Calculated properties

crystal & space group & theory & remark & Pugh ratio (K/G) & longitudinal wave velocity [km s⁻¹] & transverse wave speed c$_T$ [km s⁻¹] & mean sound velocity v$_m$ [km s⁻¹] & Debye temperature [K] & minimum phonon thermal conductivity [W/(m K)] \\
\hline
BiSn$_2$Ba & Cm & r2SCAN+rVV10 & metallic, and in good metals electrons carry most of the heat & 2.14 & 2.71 & 1.46 & 1.63 & 152 & 0.31 \\
CaAl$_2$S$_4$ (calcium thioaluminate) & Fddd & r²SCAN & - & 1.77 & 5.89 & 3.34 & 3.72 & 395 & 0.89 \\
In$_3$Rh$_4$Fe & P4/mmm & r²SCAN & metallic, and in good metals electrons carry most of the heat & 2.54 & 5.06 & 2.57 & 2.88 & 343 & 0.91 \\
Pt$_2$Rh$_3$Nb$_4$ & C2/m & r²SCAN & metallic, and in good metals electrons carry most of the heat & 2.58 & 5.39 & 2.72 & 3.05 & 363 & 0.96 \\
CaCrP2O7 & P-1 & r2SCAN+U & - & 1.80 & 6.36 & 3.59 & 4.00 & 518 & 1.4 \\
C$_4$H$_4$BaO$_6$ (barium tartrate) & P2$_1$2$_1$2$_1$ & r2SCAN+rVV10 & - & 2.11 & 4.80 & 2.59 & 2.89 & 398 & 1.2 \\
In$_4$ZnPd$_5$ & P4/mmm & r²SCAN & metallic, and in good metals electrons carry most of the heat & 3.83 & 4.22 & 1.86 & 2.10 & 244 & 0.68 \\
NiCr2S4 & C2/m & r²SCAN & - & 1.49 & 5.99 & 3.57 & 3.95 & 466 & 1.1 \\
CaCuAl3 & I4mm & r²SCAN & metallic, and in good metals electrons carry most of the heat & 1.73 & 6.34 & 3.62 & 4.03 & 450 & 1.1 \\
RuNdSi & P4/nmm & r²SCAN & metallic, and in good metals electrons carry most of the heat & 1.71 & 4.55 & 2.61 & 2.90 & 315 & 0.72 \\
CoIr2 & Immm & r²SCAN & metallic, and in good metals electrons carry most of the heat & 1.78 & 5.31 & 3.01 & 3.35 & 422 & 1.1 \\
Ga$_2$PtNi$_3$ & Cmmm & r²SCAN & metallic, and in good metals electrons carry most of the heat & 2.97 & 4.99 & 2.41 & 2.71 & 349 & 1.0 \\
Co$_2$ZrY & P4/mmm & r²SCAN & metallic, and in good metals electrons carry most of the heat & 1.70 & 5.09 & 2.92 & 3.25 & 369 & 0.89 \\
Li2TiSiO5 & P4/nmm & r²SCAN & - & 1.67 & 8.13 & 4.70 & 5.21 & 719 & 2.1 \\
PtIr$_3$ & R$\bar{3}$m & r²SCAN & metallic, and in good metals electrons carry most of the heat & 1.97 & 5.13 & 2.82 & 3.15 & 384 & 1.0 \\
Ba$_5$Sb$_2$O$_2$ & P4/mmm & r2SCAN+rVV10 & - & 2.45 & 3.49 & 1.80 & 2.01 & 186 & 0.38 \\
V$_2$MgO$_4$ & P1 & r2SCAN+U & - & 2.52 & 8.04 & 4.10 & 4.59 & 620 & 1.9 \\
Sn$_3$NiLa & I4mm & r²SCAN & metallic, and in good metals electrons carry most of the heat & 2.90 & 3.78 & 1.84 & 2.06 & 213 & 0.50 \\
AgCo2S4 & Fd-3m & r²SCAN & metallic, and in good metals electrons carry most of the heat & 3.70 & 5.43 & 2.42 & 2.73 & 320 & 0.89 \\
Co$_2$CrV & P4/mmm & r²SCAN & metallic, and in good metals electrons carry most of the heat & 1.89 & 6.64 & 3.70 & 4.12 & 538 & 1.5 \\
ZrCo2Cu & P4/mmm & r²SCAN & metallic, and in good metals electrons carry most of the heat & 1.92 & 5.75 & 3.19 & 3.55 & 449 & 1.2 \\
PtNiMo$_2$ & Pmmn & r²SCAN & metallic, and in good metals electrons carry most of the heat & 2.61 & 5.64 & 2.84 & 3.18 & 392 & 1.1 \\
NaZnSb & P4/nmm & r²SCAN & - & 2.29 & 3.37 & 1.77 & 1.98 & 204 & 0.46 \\
Cr$_2$CaP$_2$ & I4/mmm & r²SCAN & metallic, and in good metals electrons carry most of the heat & 1.81 & 5.36 & 3.03 & 3.37 & 387 & 0.95 \\
ZnPdLa & P6$_3$/mmc & r²SCAN & metallic, and in good metals electrons carry most of the heat & 6.66 & 3.45 & 1.22 & 1.39 & 146 & 0.41 \\
BaBr$_2$·2H$_2$O & C2/c & r²SCAN & - & 2.10 & 3.46 & 1.87 & 2.08 & 246 & 0.63 \\
Al$_4$RhLaGe$_2$ & P4/mmm & r²SCAN & metallic, and in good metals electrons carry most of the heat & 1.94 & 5.54 & 3.06 & 3.41 & 383 & 0.92 \\
SrPdAu4In & I-4m2 & r²SCAN & metallic, and in good metals electrons carry most of the heat & 3.84 & 3.29 & 1.45 & 1.63 & 178 & 0.46 \\
C$_{12}$H$_{12}$CoN$_2$O$_6$V$_2$ & P$\bar{1}$ & r2SCAN+rVV10 & - & 1.81 & 4.22 & 2.38 & 2.65 & 362 & 1.1 \\
Y$_4$Te$_3$Se$_2$S$_2$ & C2/m & r2SCAN+rVV10 & - & 2.10 & 4.14 & 2.23 & 2.49 & 243 & 0.51 \\
Zn$_9$Pd$_2$La$_3$ & Immm & r²SCAN & metallic, and in good metals electrons carry most of the heat & 2.43 & 4.02 & 2.07 & 2.32 & 259 & 0.64 \\
Sr3P2 & I-42d & r2SCAN+rVV10 & - & 1.55 & 4.41 & 2.60 & 2.88 & 276 & 0.55 \\